When an O atom (in C5HF6O2; bonded to C; accepting an H bond from O) of reacted hexafluoroacetylacetone (enol) (split into C5HF6O2 (on Hf) and H (on O)) on aminated monoclinic HfO$_{2}$(001) with 3.8 × 10¹⁴ cm⁻² bridging NH$_{2}$ and 3.8 × 10¹⁴ cm⁻² bridging OH (at a coverage of 0.95/nm²) is calculated with r2SCAN on r2SCAN+rVV10 geometries (remark: the surface is metastable, as it has a lower form; other products may be lower), the ground-state Bader charge of O is -1.18 e, the final-state partial charge on O from Bader analysis, including the charge of the core hole is -0.71 e and the ΔN$_{Bader}$ of the adsorbate (core-hole state minus ground state, overestimates charge transfer) is 0.15.